r²SCAN predicts that Ba2Zr6N9 (P-1) has a ΔH_f of -1.71 eV/atom.
r2SCAN+U gives AsBa5Mo4O20 (P-1) a ΔH_f of -2.53 eV/atom.
r2SCAN+U predicts that BaCu2O4 (P4/mnc) has a ΔH_f of -1.37 eV/atom.
r²SCAN predicts that Sc2Ru2In (P4/mbm) has a ΔH_f of -0.41 eV/atom.
r2SCAN0 gives bixbyite O3Y2 a ΔH_f of -3.92 eV/atom. As measured, it has a formation enthalpy of -1905.3 kJ/mol (298 K).
r²SCAN predicts that Hf8N9 (Immm) has a ΔH_f of -1.87 eV/atom.
r2SCAN+rVV10 predicts that Nb2Se3 (P63/mmc) has a ΔH_f of -1.02 eV/atom.
r²SCAN predicts that Mo2GeN (P-6m2) has a ΔH_f of -0.15 eV/atom.
r2SCAN+rVV10 gives BMoSbTa2 (Cmcm) a ΔH_f of -0.39 eV/atom.
r²SCAN predicts that ErMn2Si2 (I4/mmm) has a ΔH_f of -0.64 eV/atom.
r²SCAN gives As8Ge3Mg4Ti (P-4) a ΔH_f of -0.41 eV/atom.
r2SCAN+rVV10 predicts that rock-salt CTh (Fm-3m) has a ΔH_f of -0.43 eV/atom. Measurements on CTh (Fm-3m) find a formation enthalpy of -125 kJ/mol (NaCl type).
r2SCAN+rVV10 predicts that CuPbPt6 (Fm-3m) has a ΔH_f of -0.07 eV/atom.
r²SCAN gives AlBeLa3O7 (P63) a ΔH_f of -3.48 eV/atom.
r2SCAN+U gives NiO6V2 (C2/m) a ΔH_f of -2.10 eV/atom.
r²SCAN predicts that B3Na2Si (R-3m) has a ΔH_f of -0.09 eV/atom.
r²SCAN predicts that AlHg2Pd2 (Cmmm) has a ΔH_f of -0.47 eV/atom.
r2SCANh gives Ag2InS4Tl (I-4) a ΔH_f of -0.43 eV/atom.
r2SCAN+rVV10 gives Pt4AlTe4Br3 (P-3m1) a ΔH_f of -0.58 eV/atom.
r²SCAN gives Co8Li3Si8Ti3V5 (Pmm2) a ΔH_f of -0.56 eV/atom.
r²SCAN gives Ba4KO4 (I4/m) a ΔH_f of -2.36 eV/atom.
r²SCAN gives Cu2O11Te2W4 (Immm) a ΔH_f of -1.77 eV/atom.
r²SCAN predicts that Cu3PS4 (I-42m) has a ΔH_f of -0.36 eV/atom.
r2SCAN+rVV10 predicts that Be3HgTe4 (P-43m) has a ΔH_f of -0.33 eV/atom.